First-principles data

Crystal & Case & Method & Remark & Result \\
\hline
amorphous In-Ga-Zn-O (In:Ga:Zn = 1:4:1) & O atom (of those within 4 Å) whose 1s level changes most at an O vacancy (charge +2) & r2SCAN with half a core hole & such values missed their lab check; a learned potential made the glass; most sites include a lasting rearrangement of the glass & mean O K-edge onset energy of the 3 sites coordinated by 1 Ga and 2 Zn (at a cross section of 0.25 Mb, 1 eV broadening, aligned to the experimental ZnO peak) 532.05 eV; mean O K-edge onset energy of the 3 sites coordinated by 2 In and 2 Ga (at a cross section of 0.25 Mb, 1 eV broadening, aligned to the experimental ZnO peak) 531.89 eV; mean O K-edge onset energy of the 5 sites coordinated by 1 In and 2 Ga (at a cross section of 0.25 Mb, 1 eV broadening, aligned to the experimental ZnO peak) 531.85 eV; mean O K-edge absorption onset over the 3 sites bonded to 1 In, 1 Ga and 1 Zn (cross-section threshold 0.25 Mb, 1 eV broadening, calibrated to the measured ZnO peak) 531.62 eV; O K-edge XAS centroid (528–548 eV, 1 eV broadening, calibrated to the measured ZnO peak, averaged over 34 sites) 539.00 eV; centroid energy Ec of the O K-edge X-ray absorption spectrum (integration window 528–548 eV, 1 eV broadening, measured ZnO peak as energy calibrant, smallest value for 34 sites) 538.14 eV \\
a-InGaZnO₄ (low density, 5.53 g/cc) & O atom (neighbours Ga at 1.84 Å (which has 4 O), Zn at 1.89 Å (4 O), Zn at 1.95 Å (4 O)), quenched structure 8, no defects, broadening of 1 eV, energy axis shifted so the ZnO peak matches experiment & LAK with a full core hole on r2SCAN geometries & such values missed their lab check; a learned potential made the glass & O K-edge absorption onset at a cross section of 0.25 Mb 532.09 eV; E_centroid (O K-edge XAS, 528–548 eV) 538.37 eV; photon energy of the 1st of 2 absorption maxima at the oxygen K edge 535.5 eV; energy of the 2nd of 2 peaks in the O K-edge XANES 543.5 eV \\
amorphous In-Ga oxide (In:Ga = 1:2) & O atom (of a hydroxyl; neighbours Ga at 1.85 Å (which has 4 O), In at 2.15 Å (6 O); H at 0.974 Å; 0.97 Å from the defect) at interstitial H (charge +1; as a hydroxyl; nearest metals Ga at 2.4 Å, In at 2.6 Å, In at 2.7 Å, In at 3.0 Å and Ga at 3.1 Å), 1 eV broadening, energy scale calibrated to ZnO's measured peak & r2SCAN with half a core hole & such values missed their lab check; a learned potential made the glass & O K-edge absorption onset at a cross section of 0.25 Mb 534.15 eV; E_centroid (O K-edge XAS, 528–548 eV) 540.35 eV; E_peak of the O K-edge absorption (single peak) 539.3 eV \\
amorphous gallium zinc oxide with an atomic Ga:Zn ratio of 1:5 & O atom (neighbours Ga at 1.91 Å (which has 3 O), Zn at 2.00 Å (4 O), Zn at 2.00 Å (4 O), Zn at 2.17 Å (4 O); 2.48 Å from the defect) at an O vacancy (charge 0; the missing O was bonded to 1 Ga and 3 Zn; nearest metals Ga at 1.4 Å, Zn at 1.7 Å, Zn at 2.0 Å, Zn at 2.3 Å and Zn at 3.4 Å), broadened by 1 eV, energy scale aligned to the experimental peak of ZnO & r2SCAN with half a core hole & such values missed their lab check; a learned potential made the glass & O K-edge absorption onset at a cross section of 0.25 Mb 532.07 eV; E_centroid (O K-edge XAS, 528–548 eV) 538.69 eV; photon energy of the 1st of 2 absorption maxima at the oxygen K edge 536.3 eV; energy of the 2nd of 2 peaks in the O K-edge XANES 539.1 eV \\
amorphous Ga-Zn oxide (Ga:Zn = 2:1) & O atom (neighbours Ga at 1.84 Å (which has 5 O), Ga at 1.88 Å (4 O), Zn at 1.96 Å (4 O)), defect-free, quenched sample 7, 1 eV broadening, energy scale calibrated to ZnO's measured peak & r2SCAN with half a core hole & such values missed their lab check; a learned potential made the glass & O K-edge absorption onset at a cross section of 0.25 Mb 532.77 eV; E_centroid (O K-edge XAS, 528–548 eV) 539.28 eV; photon energy of the 1st of 2 absorption maxima at the oxygen K edge 538.2 eV; energy of the 2nd of 2 peaks in the O K-edge XANES 546.0 eV \\
amorphous In-Ga oxide (In:Ga = 1:5) & O atom (of a hydroxyl; neighbours Ga at 1.83 Å (which has 4 O), Ga at 2.07 Å (5 O); H at 0.983 Å; 0.98 Å from the defect) at interstitial H (charge +1; as a hydroxyl; nearest metals Ga at 2.3 Å, Ga at 2.6 Å, Ga at 2.6 Å, Ga at 2.7 Å and Ga at 2.9 Å), 1 eV broadening, energy scale calibrated to ZnO's measured peak & r2SCAN with a full core hole & such values missed their lab check; a learned potential made the glass & O K-edge absorption onset at a cross section of 0.25 Mb 533.82 eV; E_centroid (O K-edge XAS, 528–548 eV) 539.78 eV; photon energy of the 1st of 3 absorption maxima at the oxygen K edge 535.9 eV; energy of the 2nd of 3 peaks in the O K-edge XANES 539.7 eV; O K-edge XANES peak position (peak 3 of 3) 547.2 eV \\